First-principles data

crystal; space group; case; functional; remark; result
BaCaZn; P4/mmm; (110) surface, 8.2 Å film; DFT (LDA); doubtful; DOS within ~0.2 eV of E_F 0.929 states/eV per atom
HfPtPd2; -; thin (100)-oriented layer, ~10 Å thick ({110} of the parent tetragonal lattice), outermost Pd replaced by Ag; DFT-PBEsol; -; DOS within ~0.2 eV of E_F 0.518 states/eV per atom
Fe4Al3; -; thin (001)-oriented layer, t_film ≈ 10 Å, surface ∥ parent {100}_cubic, outermost Al → In; WC; -; "DOS within ~0.2 eV of E_F 0.730 states/eV per atom; spin polarization ratio near the Fermi energy -27.13 %; maximum spin magnetic moment on a single atom 2.282 Bohr magnetons"
Mn3Ga2Al2; #12; (100)-oriented surface, 8.1 Å thick; DFT-PBEsol; -; "DOS within ~0.2 eV of E_F 0.651 states/eV per atom; spin polarization ratio near the Fermi energy -1.10 %; maximum spin magnetic moment on a single atom 3.067 Bohr magnetons"
Sr5Mg; #155; (10-10)-oriented surface, 6.0 Å thick; DFT-r2SCAN; -; DOS within ~0.2 eV of E_F 1.162 states/eV per atom
V2Pd5; C2/c; (001) surface, 10.4 Å film; DFT-r2SCAN; -; "DOS within ~0.2 eV of E_F 0.790 states/eV per atom; spin polarization ratio near the Fermi energy 31.68 %; maximum spin magnetic moment on a single atom 1.900 Bohr magnetons"
HfRuPdGa; I-4m2; (100) surface, 4.2 Å film; DFT-r2SCAN; -; DOS within ~0.2 eV of E_F 0.609 states/eV per atom
Co2Pd3Ni4; C2/m; (001) surface, 11.0 Å film; DFT-r2SCAN; -; "DOS within ~0.2 eV of E_F 1.003 states/eV per atom; spin polarization ratio near the Fermi energy -75.54 %; maximum spin magnetic moment on a single atom 2.246 Bohr magnetons"
Y5CuGa4; #123; (101)-oriented surface, 13.7 Å thick; DFT-HSE06; -; DOS within ~0.2 eV of E_F 0.525 states/eV per atom
Ru2CoNi; #187; -; DFT-r2SCAN; -; "DOS within ~0.2 eV of E_F 0.921 states/eV per atom; average Fermi velocity 3.743 10⁵ m/s; spin polarization ratio near the Fermi energy 16.72 %; maximum spin magnetic moment on a single atom 1.557 Bohr magnetons"
Ag4TeO5; #87; (001)-oriented surface, 5.9 Å thick; DFT-PBEsol; -; DOS within ~0.2 eV of E_F 0.247 states/eV per atom
Mg2PdAu6; #12; (010)-oriented surface, 7.9 Å thick; vdW-DF3-opt1; doubtful; DOS within ~0.2 eV of E_F 0.350 states/eV per atom
In2PAs; #187; (11-20)-oriented surface, 9.7 Å thick; DFT-r2SCAN; doubtful; DOS within ~0.2 eV of E_F 0.351 states/eV per atom
Pd2ZnIn2; #127; (100)-oriented surface, 10.3 Å thick; DFT-r2SCAN; -; DOS within ~0.2 eV of E_F 0.416 states/eV per atom
V3Mo2Cr4; P-3m1; -; DFT-HSE06; -; DOS within ~0.2 eV of E_F 0.426 states/eV per atom
Ba2YMoO6; #225; (110)-oriented surface, 8.8 Å thick; DFT-r2SCAN; -; DOS within ~0.2 eV of E_F 0.477 states/eV per atom
GeSeTe; #12; atomically thin sheet, layer count 2; PBEsol+D3(BJ); -; DOS within ~0.2 eV of E_F 0.446 states/eV per atom
Ca8PN4; #216; (001)-oriented surface, 5.2 Å thick; DFT-r2SCAN; -; DOS within ~0.2 eV of E_F 0.219 states/eV per atom
CaLaZnIn; -; (110) film, about 8 Å thick, with Ba for the outermost Ca; DFT-HSE06; doubtful; DOS within ~0.2 eV of E_F 0.468 states/eV per atom
LaZn2As2; #164; (10-11)-oriented surface, 9.7 Å thick; DFT-r2SCAN; -; DOS within ~0.2 eV of E_F 0.416 states/eV per atom
Sc3As2Se; Immm; (001) surface, 11.5 Å film; DFT-PBEsol; -; DOS within ~0.2 eV of E_F 0.494 states/eV per atom
Ag3Sn; #139; (100)-oriented surface, 8.4 Å thick; DFT-HSE06; doubtful: the k-mesh, or the interpolation on it, may be too coarse; DOS within ~0.2 eV of E_F 0.375 states/eV per atom
TiCo; Cmcm; (001) surface, 4.0 Å film; DFT-HSE06; -; DOS within ~0.2 eV of E_F 0.494 states/eV per atom
AgCuSb; #139; (100)-oriented surface, 8.3 Å thick; DFT-PBEsol; -; DOS within ~0.2 eV of E_F 0.392 states/eV per atom
Sc2RuZn2; #139; -; BEEF-vdW; doubtful; DOS within ~0.2 eV of E_F 0.329 states/eV per atom
Nb6WRh; I4/mmm; (100) surface, 9.1 Å film; DFT-r2SCAN; -; DOS within ~0.2 eV of E_F 0.940 states/eV per atom
LaY2In3; #123; -; DFT-PBEsol; -; "DOS within ~0.2 eV of E_F 0.523 states/eV per atom; arithmetic mean of the Voigt and Reuss shear moduli 26.47 GPa; modulus of elasticity (Hill average) 69.41 GPa; elastic stiffness coefficient c11 73.08 GPa; elastic stiffness coefficient c12 54.72 GPa; elastic stiffness coefficient c13 54.33 GPa"
RuS; #129; -; vdW-DF2; -; "DOS within ~0.2 eV of E_F 0.337 states/eV per atom; average Fermi velocity 4.629 10⁵ m/s"
RuCo2Ni; P-6m2; -; DFT-HSE06; doubtful: the cells may be in different spin or electronic states, so their differences needn't come from the stated change; "DOS within ~0.2 eV of E_F 0.489 states/eV per atom; spin polarization ratio near the Fermi energy -48.89 %"
YPdAs2; #129; (101)-oriented surface, 11.1 Å thick; DFT-PBEsol; -; DOS within ~0.2 eV of E_F 0.570 states/eV per atom
Zr4TiIn3; #139; (100)-oriented surface, 8.7 Å thick; DFT-r2SCAN; -; DOS within ~0.2 eV of E_F 1.026 states/eV per atom
Sr3In4Ge2; #12; (110)-oriented surface, 8.6 Å thick; DFT-r2SCAN; -; DOS within ~0.2 eV of E_F 0.374 states/eV per atom